DFT results

* Y2HgZrO6 (space group #14): DFT (PBE) mean distance from the Hg site to its 4 nearest neighbours 2.389 Å
* InGa2AlO6 (space group #8), +1.5% (001) biaxial strain: MACE-MPA-0 (machine-learned potential) energy relative to the unstrained cell 4.593 meV/atom, mean in-plane stress, positive in tension 4.181 GPa
* hexagonal vanadium diboride: DFT (PBE) (remark: without LO-TO splitting) highest zone-center phonon frequency 922 cm-1
* In5GaSbAs5 (space group #8): r2SCAN meta-GGA (remark: doubtful: it includes the strain energy of another functional's geometry) formation energy -0.34 eV/atom
* hafnium germanate (space group #113): DFT (PBE) hole mass (harmonic mean over directions) 1.946 m_e
* h-boron nitride, ε_[0001] = +2%, uniaxial: DFT-LDA (remark: doubtful) hole mass (harmonic mean over directions) 0.962 m_e
* InBiS2 (space group P3m1), at 1.5 GPa: DFT (PBEsol) computed smallest direct gap 1.365 eV
* VWMo2Si8 (space group I-4m2): DFT (PBE) lattice constant a 4.532 Å, lattice constant c 15.75 Å, density 6.688 g/cm³, mean distance to the nearest neighbour 2.589 Å
* Nb3AlC2 (space group #194), +1% (0001) biaxial strain: CHGNet 0.3.0 (machine-learned potential) energy relative to the unstrained cell 1.127 meV/atom, mean in-plane stress, positive in tension 1.330 GPa
* Ta2Nb3CN4 (space group #156): MACE-MPA-0 (machine-learned potential) lowest optical phonon at the zone centre (negative if imaginary) 63.74 cm⁻¹
* TaNb2WRu2 (space group P4mm): SevenNet-l3i5 (machine-learned potential) elastic constant C44 47.60 GPa, Poisson's ratio (Hill average) 0.432, longitudinal speed of sound in a polycrystal 4.347 km/s, transverse speed of sound in a polycrystal 1.507 km/s, elastic Debye temperature 200.4 K
* NbZrSnSe6, nanosheet: DFT (PBEsol) density of states within about 0.2 eV of the Fermi level 0.286 states/eV per atom, mean in-plane Young's modulus of the sheet 49.31 N/m